Computed values

## hexagonal intermetallic NdZnIn (No. 194), (10-12) surface plane
r2SCAN meta-GGA results
surface energy γ: 0.89 J/m2

## tetragonal BF4Ga (No. 121), (110) surface plane
r2SCAN meta-GGA results
surface energy γ: 0.02 J/m2

## monoclinic CdO5Se2 (No. 15), (11-1) surface plane
r²SCAN+rVV10 results
surface energy γ: 0.33 J/m2

## monoclinic intermetallic Ag8In3 (No. 12), (113) surface plane
r2SCAN meta-GGA results
surface energy γ: 0.71 J/m2